lonsdaleite (C) [P6_3/mmc], pressurized to 6 GPa by LDA (VWN) -> directionally averaged hole effective mass (harmonic mean) 0.462 mₑ [lab value: C (diamond, Fd-3m) at ambient pressure: hole mass = 0.75 m_e (Hall effective mass)]
NiAs-type ZrTe [P6_3/mmc] by revTPSS -> formation energy from the elements -0.97 eV/atom
tetragonal Ga2AlPAs2 [I-4m2], (001) biaxial strain, ε = +3% by DFT (PBE) (remark: without LO-TO splitting) -> maximum zone-center phonon frequency (no LO-TO splitting) 358 cm-1
cubic K2AgMnF6 [Fm-3m] by PBE+U -> volume per atom 16.2 Å³/atom
rhombohedral ordered CdS0.2Se0.8 [R3m] by PET-OMat-S (machine-learned potential) -> elastic stiffness c44 13.40 GPa, Poisson's ratio (Voigt–Reuss–Hill average) 0.347, aggregate compressional wave velocity VP 3.579 km s⁻¹, transverse sound velocity vt of the polycrystalline aggregate 1.732 km s⁻¹, θD from the mean sound velocity 188.4 K
corundum-type V2O3, uniaxial [1-100] strain of -2% by DFT (PBE) -> magnetic moment 0.00 μB/atom
cubic Si3C5 [P-43m], (001) biaxial strain, ε = -1.5% by WC -> wavenumber of the lowest-lying optical phonon at the Brillouin zone centre (negative if imaginary) 376.7 cm-1
MnFeNi2 [P4/mmm], -2% biaxial strain in the (001) plane by DFT (r2SCAN) -> near-Fermi-level density of states (DOS, window half-width ≈ 0.4 eV) 0.623 states/eV per atom, largest atomic spin magnetic moment 3.333 μ_B
ScNbSe4 [P-6m2], +2.4% biaxial strain in the (0001) plane by PBE+D3(BJ) -> near-Fermi-level density of states (DOS, window half-width ≈ 0.2 eV) 1.173 states/eV per atom, mean biaxial stress (tension positive) 2.060 GPa
TmYAg2 [Fm-3m], +0.75% biaxial strain in the (111) plane by DFT (PBE) -> lattice parameter a 7.320 angstrom, mass density 8.022 g cm⁻³, mean NN distance 3.144 angstrom, shortest center-to-vertex distance in the Y coordination polyhedron 3.143 angstrom, distance from yttrium to the furthest atom in its first coordination sphere 3.178 angstrom, εzz (z normal to the (111) plane) -0.468 %
tetragonal NiAg [P4/mmm], using the NiCu cell parameters by RPBE -> magnetic moment 0.07 μB/atom
monoclinic ordered Rb0.5Na0.5HO [Pm] by DFT (PBEsol) -> wavenumber of the lowest-lying optical phonon at the Brillouin zone centre (negative if imaginary) -167.2 cm-1, ε∞ (isotropic average) 2.331